Within transition-state theory on r2SCAN+rVV10, TiI4 adsorbed on a full inhibitor layer of aniline (bound by aniline → C6H6N* + ½ H2; 4.5 per nm²) on bare TiN(100) surface (1.78 nm² cell, gas at 10 Pa) (remark: not checked against measurements; with estimated vibrations) is found to have a log10 θeq of the intact molecule at 400 °C, neglecting reactions of -10.6.

Within transition-state theory on ωB97M-V//r2SCAN+rVV10, H2 adsorbed on amorphous Si3N4 with 4.3 NH2 and 4.3 NH per nm², carrying the product of N-H* + Ru(dmpd)2 → N-Ru(dmpd)* + Hdmpd (1.16 nm² cell, gas at 10 Pa) (remark: not checked against measurements; one patch of a glass that a learned potential made; the precursor's own reaction is doubtful; the slab has a lower form) is found to have a log10 θeq of the intact molecule at 250 °C, neglecting reactions of -9.3.

Within transition-state theory on optB88-vdW//r2SCAN+rVV10, HfCl4 adsorbed on a full inhibitor layer of trichloro(propyl)silane (bound by Si(nPr)Cl3 + H* → SiC3H7Cl2* + HCl; 2.5 per nm²), less one molecule per cell, on amorphous HfO2 with 6.7 OH per nm² (1.19 nm² cell, gas at 10 Pa) (remark: not checked against measurements; one patch of a glass that a learned potential made; with estimated vibrations) is found to have a log10 θeq of the intact molecule at 250 °C, neglecting reactions of 0.0.

Within transition-state theory on r2SCAN+rVV10, tricarbonyl(trimethylenemethane)ruthenium adsorbed on a full inhibitor layer of benzenethiol (bound by PhSH → C6H5S* + ½ H2; 1.9 per nm²), less one molecule per cell, on bare Ru(0001) (1.57 nm² cell, gas at 10 Pa) (remark: not checked against measurements; with estimated vibrations) is found to have a log10 θeq of the intact molecule at 250 °C, neglecting reactions of 0.0.

Mo(CO)6 adsorbed on a full inhibitor layer of (dimethylamino)dimethyl(octyl)silane (bound by SiMe2(nOct)(NMe2) → SiC12H28N* + ½ H2; 2.6 per nm²) on clean Mo(110) (1.54 nm² cell, gas at 10 Pa) was studied in transition-state theory on rev-vdW-DF2//r2SCAN+rVV10 (remark: not checked against measurements; with estimated vibrations), where its log10 θeq of the intact molecule at 250 °C, neglecting reactions equals -8.7.

Dicarbonyl(cyclopentadienyl)(ethyl)ruthenium adsorbed on a full inhibitor layer of acetic acid (bound by AcOH + OH* → C2H3O2* + H2O; 3.4 per nm²), less one molecule per cell, on amorphous SiO2 with 4.1 OH per nm² (1.45 nm² cell, gas at 10 Pa) was studied in transition-state theory on ωB97M-V//r2SCAN+rVV10 (remark: not checked against measurements; one patch of a glass that a learned potential made; the slab has a lower form; with estimated vibrations), where its log10 θeq of the intact molecule at 250 °C, neglecting reactions equals -7.2.

MoOF4 adsorbed on a full inhibitor layer of butanethiol (bound by BuSH → C4H9S* + ½ H2; 6.1 per nm²) on clean W(110) (1.48 nm² cell, gas at 10 Pa) was studied in transition-state theory on optB88-vdW//r2SCAN+rVV10 (remark: not checked against measurements; the adsorbed precursor is ionized, so this holds only at about one per cell; with estimated vibrations), where its log10 θeq of the intact molecule at 400 °C, neglecting reactions equals -3.7.

Within transition-state theory on optB88-vdW//r2SCAN+rVV10, tricarbonyl(trimethylenemethane)ruthenium adsorbed on a full inhibitor layer of butyl(dimethylamino)dimethylsilane (bound by SiMe2(nBu)(NMe2) → SiC8H20N* + ½ H2; 1.3 per nm²) on clean Cu(111) (1.48 nm² cell, gas at 10 Pa) (remark: not checked against measurements; with estimated vibrations) is found to have a log10 θeq of the intact molecule at 250 °C, neglecting reactions of -6.4.

HfCl4 adsorbed on a full inhibitor layer of ethanol (bound by EtOH + OH* → C2H5O* + H2O; 3.4 per nm²) on native oxide of molybdenum, modeled as amorphous MoO3 with 4.1 OH per nm² (1.46 nm² cell, gas at 10 Pa) was studied in transition-state theory on HSE06-D3(BJ)//r2SCAN+rVV10 (remark: not checked against measurements; one patch of a glass that a learned potential made; with estimated vibrations), where its log10 θeq of the intact molecule at 250 °C, neglecting reactions equals 0.0.

Within transition-state theory on r2SCAN+rVV10, bis(tert-butylimido)bis(dimethylamido)molybdenum adsorbed on bare Co(0001) (1.47 nm² cell, gas at 10 Pa) is found to have a log10 θeq of the intact molecule at 250 °C, neglecting reactions of 0.0.

Within transition-state theory on rev-vdW-DF2//r2SCAN+rVV10, (cyclopentadienyl)tris(dimethylamido)hafnium adsorbed on Si(100)-(2×1), with one NH2 and one H on each dimer, and every NH2 on the same side of the row (1.18 nm² cell, gas at 10 Pa) (remark: not checked against measurements) is found to have a log10 θeq of the intact molecule at 250 °C, neglecting reactions of -9.9.

Within transition-state theory on optB88-vdW//r2SCAN+rVV10, HfCl4 adsorbed on a full inhibitor layer of trimethoxy(propyl)silane (bound by Si(nPr)(OMe)3 + H* → SiC5H13O2* + CH4O; 2.0 per nm²) on amorphous WO3 with an OH density of 4.1 nm⁻², as a model of native W oxide (1.46 nm² cell, gas at 10 Pa) (remark: not checked against measurements; one patch of a glass that a learned potential made; with estimated vibrations) is found to have a log10 θeq of the intact molecule at 250 °C, neglecting reactions of -4.6.

Within transition-state theory on r2SCAN+rVV10, diethylzinc adsorbed on a full inhibitor layer of aniline (bound by aniline + OH* → C6H6N* + H2O; 4.5 per nm²) on OH-terminated amorphous Al2O3 (7.2 OH nm⁻²) (1.11 nm² cell, gas at 10 Pa) (remark: not checked against measurements; one patch of a glass that a learned potential made; the slab has a lower form; with estimated vibrations) is found to have a log10 θeq of the intact molecule at 250 °C, neglecting reactions of -9.0.